## Sr3CaS4 (P4/mmm)
GGA-PBEsol results
elastic constant C13: 19.45 GPa
elastic constant C33: 126.3 GPa
elastic constant C44: 27.49 GPa
Poisson's ratio (Hill average): 0.232
longitudinal speed of sound in a polycrystal: 5.421 km/s
transverse speed of sound in a polycrystal: 3.204 km/s

## Co2Cu2Al (I4/mmm, no. 139)
DFT-LDA results
elastic constant C13: 197.3 GPa
elastic constant C33: 220.5 GPa
elastic constant C44: 155.5 GPa
largest spin moment on one atom: 0.510 μB
magnetocrystalline anisotropy (positive for an easy axis): -0.047 meV/atom
magnetocrystalline anisotropy per volume (positive for an easy axis): -0.705 MJ/m³